Simulation summary

unsupported 12-cation-layer ZrO2 (201) slab cleaved from the antipolar Pbca phase, Miller indices referred to a 10.1 × 5.3 × 5.1 Å cell, clean surface by r²SCAN+rVV10 (remark: not checked against measurements) => surface stress component parallel to the 5.26 Å lattice vector (positive = tensile) -0.86 N/m, surface stress f⊥ (perpendicular to the 5.26 Å cell edge, positive for tension) 7.07 N/m, shear surface stress abs(f12) (axis 1 along the 5.26 Å lattice vector) 0.00 N/m